r2SCAN run on La3Pd4 (11-20) surface (R-3), terminated by 2 Pd over La finished: work function = 3.69 eV
r2SCAN run on Mn3B4 (112) surface (Immm), terminated by B over MnB finished: surface energy = 2.21 J/m2
r2SCAN+U run on Ni4Nb2O9 (001) surface (Pbcn), terminated by half a plane of Ni over O, O, O, Nb, Ni, 3 O, Ni, Nb, O, O, O and 2 Ni, from the bulk band edges finished: electron affinity = 2.10 eV
r2SCAN run on Ni3PdSi4 (100) surface (P2_1/m), terminated by Si over Ni2Pd (out of Ni2Pd2) and Si finished: work function = 4.69 eV
r2SCAN with HSE06 band edges run on Cs2SO4 (Pnma), Cd on Cs's site, site 4c at 0.33 0.25 0.91 finished: zero phonon line (electron capture at charge +1) = 3.56 eV, relaxation energy (electron capture at charge +1) = 2.44 eV, emission peak if radiative (electron capture at charge +1) = 1.12 eV, emission width at 300 K (electron capture at charge +1) = 0.90 eV
r2SCAN run on Nb1.5Ta1.5B4 (Immm), randomly substituted solid solution finished: volume = 10.4 Å³/atom
r2SCAN run on Mg3PdGa3 (100) surface (C2/m), terminated by half a plane of Mg over Pd finished: tensile surface stress averaged over directions = 1.2 N/m
r2SCAN+rVV10 run on KCaBr3 (Pnma), (010) surface, ending in Br over Ca, from the bulk band edges finished: ionization energy = 7.00 eV
r2SCAN run on CaCu4P2 (110) surface (P4_2/mnm), terminated by 2 Cu over 2 Cu and P and, on the other side, terminated by Ca2P2 over 2 Cu finished: mean surface energy = 1.15 J/m², mean tensile surface stress averaged over directions = 1.3 N/m
r2SCAN run on Sr2Ca(PO4)2 (0001) surface (R-3m), terminated by Sr over 3 O finished: surface energy = 0.64 J/m2
RPA+ on HSE06's orbitals run on WS2, lithium interstitial migration, bulk 2H, singly positive (remark: The program warned of gap_may_close; this method missed its lab check) finished: migration barrier (within the (0 0 1) plane) = 0.57 eV
r2SCAN run on hcp Ni (10-10) surface, terminated by Ni over Ni finished: moment within spheres of topmost atoms (Ni) = 0.93 μB